Calculated properties

## Si in Fd-3m, Ga_Si at the (111) intrinsic stacking fault, net charge -1, measured from its energy on the bulk site
PBEsol on rescaled r²SCAN geometries (VASP) results
remark: not checked against measurements; may be wrong, to judge by measurements
segregation energy in a hexagonally stacked layer 0.4 Å from the fault centre: -0.032 eV
segregation energy in a hexagonally stacked layer 2.8 Å from the fault centre: -0.030 eV

## Ge in Fd-3m, substitutional P on the Ge site at the (111) extrinsic stacking fault, net charge +1, measured from its energy on the bulk site
r²SCAN (VASP) results
remark: not checked against measurements
site energy at 1.2 Å from the fault center (cubic stacking): -0.017 eV
segregation energy in a hexagonally stacked layer 2.0 Å from the fault centre: -0.018 eV
segregation energy in a hexagonally stacked layer 4.5 Å from the fault centre: -0.012 eV
site energy at 5.3 Å from the fault center (cubic stacking): -0.018 eV
site energy at 8.6 Å from the fault center (cubic stacking): -0.003 eV

## SiC in F-43m, Li in an interstitial site at the intrinsic (111) stacking fault, q = +1, with respect to the lowest-energy bulk site on the polar fault's low-energy side
PBEsol on rescaled r²SCAN geometries (VASP) results
remark: not checked against measurements; uncertain by about 0.01 eV from the potential step across the fault
site energy at 1.4 Å from the fault center toward the cation face, next to 3 C: 0.232 eV
site energy at 4.1 Å from the fault center toward the cation face, next to 4 C: 0.005 eV

## GaAs in F-43m, Ge on Ga's site at the extrinsic stacking fault on (111), charge +1, relative to its site in the bulk on the polar fault's lower-energy side
PBEsol on rescaled r²SCAN geometries (VASP) results
remark: not checked against measurements; uncertain by about 0.005 eV from the potential step across the fault
site energy at 1.2 Å from the fault center toward the anion face (cubic stacking): -0.003 eV
E_site at d = 2.0 Å from the fault center (cation-face side, hexagonal layer): -0.008 eV
segregation energy in a cubic-stacked layer 5.3 Å from the fault centre towards the cation face: -0.006 eV